Computed values

cubic Fe-Co compound Fe5Co3 [Im-3m], along: 1 0 0 by GGA-PBEsol -> ideal tensile strength (ITS) 13.1 GPa, ε at σ_max in tension 12 %
triclinic Rb2Sb2Te5 [P-1] by r2SCAN+rVV10 -> ρ 4.87 g cm⁻³, decomposition energy ΔE_d (compound minus competing phases) 71 meV/atom, cohesive energy E_c 2.67 eV per atom
monoclinic Ti5VC6 (titanium vanadium carbide) [C2/m] by r²SCAN -> net magnetic moment μ 0.00 Bohr magnetons per atom
chalcopyrite ZnSiAs2 [I-42d] by r²SCAN -> effective electron mass m_n* in the direction of lowest mass 0.31 m₀, maximum directional electron effective mass 0.50 m₀, energy of the next band above the CBM at the same k-point, relative to the CBM 0.23 eV, closest approach in energy of the next band to the lowest conduction band in the vicinity of the CBM 0.14 eV, absolute CBM offset between spin channels 0.00 eV, smallest principal effective mass of holes 0.29 m₀